{"formula": "beta-Si3N4", "case": "magnesium-for-silicon substitution (Mg_Si), charge 0, spin 1, about Cs symmetry", "xc": "DD-PBE0 on HSE06 geometries", "net spin on all the Mg atoms [electrons]": 0.00, "net spin on all the N atoms [electrons]": 2.00, "net spin on all the Si atoms [electrons]": 0.00}
{"formula": "periclase (MgO)", "case": "phosphorus-for-oxygen substitution (P_O), charge +1, spin 1, about D3d symmetry", "xc": "r²SCAN on HSE06 geometries", "net spin on all the Mg atoms [electrons]": 0.23, "net spin on all the O atoms [electrons]": 0.64, "net spin on all the P atoms [electrons]": 1.13}
{"formula": "Si-I", "case": "substitutional magnesium atom (Mg_Si), charge +1, spin 3/2, about Td symmetry", "xc": "hybrid DFT (HSE06)", "net spin on all the Mg atoms [electrons]": 0.34, "net spin on all the Si atoms [electrons]": 2.65}
{"formula": "low quartz (SiO2)", "case": "vacancy–magnesium complex (Vac_O–Mg_Si), charge +1, spin 1/2, about C1 symmetry", "xc": "DD-PBE0 on HSE06 geometries", "remark": "HSE06, which gave the structure, may spread the hole too far", "net spin on all the Mg atoms [electrons]": 0.00, "net spin on all the O atoms [electrons]": 1.01, "net spin on all the Si atoms [electrons]": -0.01}
{"formula": "wurtzite ZnO", "case": "vacancy–magnesium complex (Vac_Zn–Mg_Zn), charge +1, spin 3/2, about Cs symmetry", "xc": "DD-PBE0 on HSE06 geometries", "net spin on all the Mg atoms [electrons]": 0.00, "net spin on all the O atoms [electrons]": 2.94, "net spin on all the Zn atoms [electrons]": 0.07}
{"formula": "rutile SnO2", "sg": "P42/mnm", "case": "Mg on Sn's site, charge 0, spin 1, about C2v symmetry", "xc": "DD-PBE0 on HSE06 geometries", "net spin on all the Mg atoms [electrons]": -0.01, "net spin on all the O atoms [electrons]": 2.04, "net spin on all the Sn atoms [electrons]": -0.03}